{"formula": "Hf2Si", "sg": "I4/mcm", "case": "Hf vacancy", "xc": "GGA-PBEsol", "remark": "the same calculation in r2SCAN missed its lab check on diffusion in compounds", "migration barrier perpendicular to the c axis [eV]": 1.82, "activation enthalpy of diffusion perpendicular to c, ΔHf + ΔHm, at stoichiometry and 300 °C [eV]": 5.83, "c-axis migration barrier [eV]": 1.82, "activation enthalpy for diffusion parallel to c, ΔHf + ΔHm, at stoichiometry and 300 °C [eV]": 5.83}
{"formula": "substitutional Cl on the Al sublattice at the Σ9 (221)/[1-10] STGB in CsCl-type RuAl", "case": "0.80 nm² per solute atom", "xc": "RPBE", "remark": "not checked against measurements", "free-surface minus interface segregation energy per solute atom (Rice-Wang, negative = embrittling), with the solute at its as-cleaved surface site [eV]": -2.75}